Computed values

GGA-PBEsol run on Cu2HgGeSe2Te2 [Fmm2, orthorhombic], +1.6% equibiaxial strain in (010) finished: wavenumber of the lowest-lying optical phonon at the Brillouin zone centre (negative if imaginary) = 30.18 cm^-1
PET-OMat-S (machine-learned potential) run on calcium lanthanum telluride (CaLa2Te3) [P-3m1, trigonal] finished: wavenumber of the lowest-lying optical phonon at the Brillouin zone centre (negative if imaginary) = 68.70 cm^-1